DFT results

[r2SCAN] NbP (space group I41md), NbAs-type structure, in shear on (001) along [110], other stresses relaxed: relative change in shear-plane spacing at 1.4% shear strain = 0.0 %, relative change in shear-plane spacing at 3.5% shear strain = 0.1 %, relative change in shear-plane spacing at 7% shear strain = 0.4 %, relative change in shear-plane spacing at 10.5% shear strain = 1.0 %, relative change in shear-plane spacing at 14% shear strain = 1.8 %, relative change in shear-plane spacing at 17.5% shear strain = 2.9 %
[r2SCAN] PtAl2 (space group Fm-3m), fluorite-type structure, in shear on (001) along [110], other stresses relaxed (remark: past the first instability in r2SCAN): relative change in shear-plane spacing at 10.5% shear strain = -1.2 %, relative change in shear-plane spacing at 14% shear strain = -2.2 %, relative change in shear-plane spacing at 17.5% shear strain = -3.6 %, relative change in shear-plane spacing at 21% shear strain = -5.2 %, relative change in shear-plane spacing at 24.5% shear strain = -6.9 %, relative change in shear-plane spacing at 28% shear strain = -8.6 %
[r2SCAN] aluminum nitride (space group P6₃mc, no. 186), ordered O-for-N substitution (1 per 8 N sites), wurtzite structure, neutral Al8N7O cell of symmetry Cm, in shear on (10-10) along [-12-10], other stresses relaxed (remark: the cell distorts with no load, and only one orientation of that was followed): relative change in shear-plane spacing at 1.4% shear strain = 0.2 %, relative change in shear-plane spacing at 3.5% shear strain = 0.4 %, relative change in shear-plane spacing at 7% shear strain = 0.9 %, relative change in shear-plane spacing at 10.5% shear strain = 1.6 %, relative change in shear-plane spacing at 14% shear strain = 2.3 %, relative change in shear-plane spacing at 17.5% shear strain = 2.9 %